CuC6O4N8H4 (space group P-1, #2) was studied in r2SCAN+SOC, where its orbital moment per Cu atom for M ∥ [0.01 1 0.02] equals 0.021 μB and its orbital moment per Cu atom for M ∥ [−0.47 0.23 1] equals 0.027 μB.
Within DFT-r2SCAN, La2Ir3Al (space group R-3m, #166) is found to have a R at λ = 450 nm of 52 %, a R at λ = 550 nm of 53 %, a R at λ = 633 nm of 55 % and a R at λ = 650 nm of 55 %.
Mn3FeCr8O16 (space group Cm, #8) was studied in r2SCAN+U, where its site-projected magnetic moment of Fe equals -3.33 μB.
YPdPb (space group P-62m, #189) was studied in DFT-r2SCAN, where its Drude plasma frequency equals 3.03 eV, its rms Fermi velocity ⟨v_F²⟩^(1/2) equals 5.01 ×10⁵ m/s, its product of electrical resistivity ρ and carrier mean free path λ equals 28.6 ×10⁻¹⁶ Ω m², its ħω_p,min equals 1.74 eV, its plasma frequency along the direction where it is highest equals 4.63 eV and its resistivity–mean free path product along the best axis equals 13.4 ×10⁻¹⁶ Ω m².
Within DFT-r2SCAN, Ir3Pd (space group I4/mmm, #139) is found to have a calculated band gap with SOC of 0.00 eV.
Within DFT-r2SCAN, Ba2MgZn3Ge4 (space group P-4m2, #115) is found to have an average QTAIM atomic volume of Ba of 26.0 Å³, an average QTAIM atomic volume of Mg of 7.0 Å³, an average QTAIM atomic volume of Zn of 17.6 Å³ and an average QTAIM atomic volume of Ge of 27.8 Å³.
Within r2SCAN+rVV10 shifted to the HSE06 gap, LiSnBr3 (space group Cmc21) is found to have a threshold energy for direct absorption of 1 per micrometer of 3.65 eV, a calculated excess of the optical onset over the energy gap of 0.10 eV, a threshold energy for direct absorption of 10 per micrometer of 3.94 eV, an absorption coefficient at 589 nm from direct transitions of 0.00 per μm and an ideal solar conversion efficiency of a 0.5 micron thick PV cell without phonon-assisted absorption of 0.7 %.
Ti2PdSi2 (space group P4/mbm) was studied in DFT-r2SCAN, where its absorption cross section per unit volume of a small sphere in water from 400 to 700 nm equals 14 μm²/μm³ and its absorption cross section per unit volume of a small sphere in water from 700 to 1350 nm equals 4.9 μm²/μm³.
Within r2SCAN+U, RbCeTa2O7 (space group P4/mmm, #123) is found to have a net magnetization of 0.00 μB per atom.
BaYBr5 (space group C2/c, #15) was studied in r2SCAN+rVV10 shifted to the HSE06 gap, where its long-wavelength refractive index equals 1.86, its high-frequency dielectric constant equals 3.47, its index of refraction n for 589 nm light equals 1.91, its zero-frequency electronic birefringence Δn(0) equals 0.052, its birefringence at 589 nm equals 0.058 and its Abbe's number equals 27.
Y8P3S4 (space group C2/m) was studied in DFT-r2SCAN, where its imaginary part of the interband dielectric function at 0.5 eV equals 46, its imaginary part of the interband dielectric function at 0.75 eV equals 39, its imaginary part of the interband dielectric function at 1 eV equals 20, its imaginary part of the interband dielectric function at 1.25 eV equals 16, its imaginary part of the interband dielectric function at 1.5 eV equals 9.6 and its imaginary part of the interband dielectric function at 2 eV equals 4.0.
Within DFT-r2SCAN, TiZnSb (space group P4/nmm) is found to have an E_form of -0.41 eV/atom.